Within rev-vdW-DF2, CoTeCl (space group P21/m) is found to have a calculated energy gap of 0.46 eV. Within HSE12s, Rb2K2Zn2SiGe (space group Cm) (Cm order with 50% unlike pairs) is found to have a calculated energy gap of 0.71 eV. MnCo2Al4 (space group R-3m) was studied in PBEsol+DMFT, where its calculated energy gap equals 0.00 eV. Within r2SCAN, triclinic CuWO4 is found to have a calculated energy gap of 0.67 eV. Experimentally, it has a band gap of 2.3 eV. Within vdW-DF, HfTi2Ga4 (space group Immm) (external pressure of 4 GPa) is found to have a calculated energy gap of 0.00 eV. Ba4TeSI2 (space group Cmmm) was studied in HSE06, where its calculated energy gap equals 0.00 eV. Within revTPSS, MgZnSn2O6 (space group R3) (on the lattice of ZnCdSn2O6) is found to have a calculated energy gap of 1.52 eV. SNF (space group P-421c) (external pressure of 3 GPa) was studied in HSE06+D3(BJ), where its calculated energy gap equals 4.72 eV.